Calculated properties

PET-OMAD-S (machine-learned potential) gives V_{Sn}⁰ in LaPtSn (No. 157) (27-atom cell, from the pure elements) a formation energy of 1.60 eV.